DFT results

1. amorphous In-Zn oxide (In:Zn = 5:1), In atom (bonded to 5 O at 2.06 to 2.20 Å), defect-free, quenched sample 7: r2SCAN with semicore states (remark: such values missed their lab check, which had only other elements; a learned potential made the glass; the sign means little, as η is near 1) ¹¹⁵In C_Q -84 MHz
2. amorphous phase of In-Ga-Zn-O with 3:2:1 cation stoichiometry, In atom (bonded to 6 O; 2.81 Å from the defect) at interstitial H (charge +1; as a hydroxyl; nearest metals Ga at 2.5 Å, In at 2.6 Å, Ga at 2.6 Å, In at 2.7 Å and In at 2.8 Å): HSE06 on r2SCAN geometries (remark: such values missed their lab check, which had only other elements; a learned potential made the glass; the sign means little, as η is near 1) ¹¹⁵In C_Q 206 MHz